DFT results

According to optB88-vdW, TiNbAlC (P-6m2) (+1% biaxial strain in the (0001) plane) has a volume of 14.5 Å³ per atom.